Calculated properties

PtI2Br (space group C2/c) by r²SCANh (remark: doubtful: it includes the strain energy of another functional's geometry) -> PtI3–PtBr3 mixing energy (C2/c endmembers as reference) 25.78 meV per atom